{"compound": "V_O + H near the interface of amorphous Al2O3 on beta-Ga2O3(-201)", "system": "site 6.0 Å deep in the β-Ga2O3 layer from interface 1", "method": "hybrid DFT (HSE06)", "remark": "one site in one model; the passivant doesn't stay bonded at the defect; this method missed its lab check", "a_iso (69Ga, atom with the most spin, q = +2) [MHz]": 1376.0}
{"compound": "interstitial H near the interface of HfO2 on Ga-terminated GaAs(001)", "system": "0.7 Å into the amorphous HfO2 from interface 2, the lower cation-terminated (001) face of GaAs against HfO2, bonded to 1 O at charge +1, bonded to 1 O at charge -1", "method": "hybrid DFT (HSE06)", "remark": "one site in one model; the H stays a proton, with its electrons on the stack's own atoms; this method missed its lab check", "a_iso (69Ga, atom with the most spin, q = 0) [MHz]": 2575.7}
{"compound": "Ga-on-As substitution close to the Al2O3/In0.5Ga0.5As(110) heterointerface", "system": "0.7 Å into the In0.5Ga0.5As from interface 1, the upper (110) face of In0.5Ga0.5As against Al2O3, at a site bonded to 1 Al + 2 Ga + 1 In", "method": "hybrid DFT (HSE06)", "remark": "one site in one model; this method missed its lab check", "a_iso (69Ga, atom with the most spin, q = +1) [MHz]": -51.8}
{"compound": "a Ga vacancy near the interface of SiO2 on GaN(1-100)", "system": "4.3 Å into the GaN from interface 2, at a site bonded to 4 N", "method": "hybrid DFT (HSE06)", "remark": "one site in one model; the defect moves or rebonds away from this site; this method missed its lab check", "a_iso (69Ga, atom with the most spin, q = +2) [MHz]": 384.8}